Simulation summary

## unmodified GaN (10$\bar{1}$0) surface, ordered monolayer of the carboxylic acid C13H26O2 (R-COOH → RCOO* + H*, R = dodecyl, H* on a surface anion)
r²SCAN+rVV10 on rev-vdW-DF2 geometries results
remark: not checked against measurements; a small difference, which magnifies errors
reaction energy per added molecule (on going from 2.43 to 3.04 per nm², negative if favourable): -4.6 eV
reaction energy per added molecule (on going from 3.04 to 4.06 per nm², negative if favourable): -3.1 eV

## bare rutile SnO2(110), ordered monolayer of the thiol C12H23F3S (R-SH → RS* + H*, R = 12,12,12-trifluorododecyl, H* on a surface anion)
rev-vdW-DF2 results
remark: not checked against measurements; sensitive to the slab's thickness; a small difference, which magnifies errors
reaction energy per added molecule (on going from 2.33 to 3.11 per nm², negative if favourable): -2.2 eV
reaction energy per added molecule (on going from 3.11 to 4.66 per nm², negative if favourable): -0.8 eV

## pristine Re(0001), ordered monolayer of the thiol C4H10S (R-SH → RS* + ½ H2, R = butyl)
r²SCAN+rVV10 on rev-vdW-DF2 geometries results
remark: not checked against measurements; a small difference, which magnifies errors
reaction energy per added molecule (on going from 3.81 to 4.36 per nm², negative if favourable): -2.4 eV
reaction energy per added molecule (on going from 4.36 to 5.08 per nm², negative if favourable): -1.6 eV

## bare anatase TiO2(101), ordered monolayer of the alcohol C10H5F17O (R-OH → RO* + H*, R = 1H,1H,2H,2H-perfluorodecyl, H* on a surface anion)
rev-vdW-DF2 results
remark: not checked against measurements; a small difference, which magnifies errors; at one density or more, protons moved, so the layer isn't quite the equation's product
reaction energy per added molecule (on going from 2.07 to 2.58 per nm², negative if favourable): -2.1 eV
reaction energy per added molecule (on going from 2.58 to 3.45 per nm², negative if favourable): -1.5 eV

## Si(110), with one H on each top Si atom, ordered monolayer of the alkene C8H8 (Si-H* + R-CH=CH2 → Si-CH2CH2R*, R = phenyl)
r²SCAN+rVV10 on rev-vdW-DF2 geometries results
remark: not checked against measurements; a small difference, which magnifies errors
reaction energy per added molecule (on going from 3.19 to 4.79 per nm², negative if favourable): -1.8 eV

## 4H-SiC(0001), with one OH on each top Si atom, ordered monolayer of the silanetriol C6H8O3Si (O-H* + R-Si(OH)3 → O-Si(OH)2R* + H2O, R = phenyl)
BEEF-vdW on rev-vdW-DF2 geometries results
remark: not checked against measurements; on the hexagonally stacked one of this polytype's two terraces; the silanes aren't cross-linked; a small difference, which magnifies errors
reaction energy per added molecule (on going from 3.49 to 4.07 per nm², negative if favourable): 2.2 eV
reaction energy per added molecule (on going from 4.07 to 4.88 per nm², negative if favourable): 5.2 eV

## bare RuO2(110), ordered monolayer of the phosphonic acid C4H11O3P (R-PO(OH)2 → RPO3H* + H*, R = butyl, H* on a surface anion)
r²SCAN+rVV10 on rev-vdW-DF2 geometries results
remark: not checked against measurements; r2SCAN+rVV10's magnetism here may be an artefact; a small difference, which magnifies errors; at one density or more, a proton has passed between the heads, so the equation gives their average form; at one density or more, without spin, though the layer may be magnetic
reaction energy per added molecule (on going from 2.55 to 3.40 per nm², negative if favourable): -1.8 eV